an interstitial O2 molecule in amorphous Ga-Zn oxide (Ga:Zn = 2:1)
functional: DD-PBE0
remark: a learned potential made the glass; not checked against measurements; it may sooner change its charge at most sites; a lower hop is often missed; one hop doesn't show how mobile it is
σ of the lowest single-hop migration energy E_m of O2 over void-adjacent sites (q = 0): 1.08 eV